DFT results

Calculations on TaYO4 (Cmc21) (treated as non-magnetic) with r²SCAN yield a mass per unit volume of 7.05 g/cm³ and a cohesive energy of 7.38 eV atom⁻¹. In experiments on TaYO4 (phase not stated), the density is 7.5 g/cm³ (Nb-activated phosphor).

Calculations on MnNiSe2 (R3m) with r²SCAN yield a mass per unit volume of 6.25 g/cm³, a decomposition energy (negative if stable) of 119 meV atom⁻¹ and a cohesive energy of 3.75 eV atom⁻¹.

With r²SCAN, we obtain for BaSiH2 (Pnma) a mass per unit volume of 3.80 g/cm³, a cohesive energy of 3.29 eV atom⁻¹ and a N(E_F) of 0.044 per eV per atom.

With r²SCAN, we obtain for LiTl3F6 (Fm-3m) a mass per unit volume of 7.97 g/cm³, a decomposition energy (negative if stable) of 10 meV atom⁻¹ and a cohesive energy of 3.54 eV atom⁻¹.